DFT results

Formula, System, Theory, Remark, Arrhenius activation energy for molecular desorption (250 °C) [eV], log10 of the molecular desorption rate constant in s⁻¹ at 150 °C, log10 of the molecular desorption rate constant in s⁻¹ at 250 °C, log10 of the molecular desorption rate constant in s⁻¹ at 350 °C, log10 of the molecular desorption rate constant in s⁻¹ at 450 °C
"amorphous SiO2 with 4.1 OH per nm², carrying the product of O-H* + Ru(dmpd)2 → O-Ru(dmpd)* + Hdmpd", "H2 adsorbed, 1.45 nm² cell", transition-state theory on rev-vdW-DF2//r2SCAN+rVV10, not checked against measurements; one patch of a glass that a learned potential made; the precursor's own reaction is doubtful; the slab has a lower form, 0.41, 10.6, 11.5, 12.2, 12.6